Simulation summary

HSE06 hybrid DFT predicts that CaPt₃PdB (P6/mmm, hexagonal) has a density of states within about 0.4 eV of the Fermi level of 0.345 states/eV per atom, a shear modulus (Hill average) of 60.36 GPa, a Young's modulus (Hill average) of 160.7 GPa, an elastic constant C11 of 251.5 GPa, an elastic constant C12 of 114.5 GPa and an elastic constant C13 of 103.6 GPa.
HSE06 hybrid DFT gives NaBC (P-6m2) a bulk modulus of 144 GPa.
rMS-RPBEl gives a neutral As-on-Te antisite (6-fold site) in a sheet of As2Te3 (35-atom cell) a work function of 4.82 eV.
HSE06 hybrid DFT gives the (110) surface of ZrTi2Mn (P4/mmm) (8.5 Å film) a calculated band gap of 0.00 eV.